DFT results

Within r²SCAN, Co1 Ge4 Hf1 Pd5 in Amm2 is found to have an electronic density of states near the Fermi level (within about 0.4 eV) of 0.426 states/eV per atom.